1. MnAl (manganese aluminum) (Pm-3m): r²SCAN+rVV10 density of states within about 0.2 eV of the Fermi level 0.522 states/eV per atom, mean Fermi velocity 5.375 10⁵ m/s, spin polarisation near the Fermi level -37.42 %, largest spin moment on one atom 3.295 μB [measured: MnAl (τ, P4/mmm): ordered moment 1.94 μB (for Mn)]
2. Si3Ge2Sn (Pm), neutral Sn vacancy (next to 1 Ge and 3 Si), 24-atom cell, from the pure elements: r²SCAN+SOC (remark: doubtful: it includes the strain energy of another functional's geometry) formation energy 1.63 eV
3. Sr2NbN3 (C2/c): DFT-PBEsol computed band gap 2.27 eV
4. Cd₃S₂Se (Fdd2), (010) slab, 18.8 Å thick layer: r²SCAN+D3(BJ) ionization potential 6.13 eV
5. SnGe₄SiN₈ (I-4), neutral Ge vacancy, 28-atom simulation cell: TM net spin moment of the cell 4 μB, largest spin moment on one atom 0.534 μB
6. Ag₄Fe₂Sn₂Se₇S (Pm): PET-OMat-S (machine-learned potential) (remark: not the ground state) bulk modulus 46 GPa
7. MgB (R-3m), (11-20) slab, 6.2 Å thick layer: DFT (LDA) work function 4.25 eV
8. V₅W₂Cr (I4/mmm), (100) slab, 10.6 Å thick layer: HISS (remark: doubtful: it includes the strain energy of another functional's geometry) surface energy 3.22 J/m2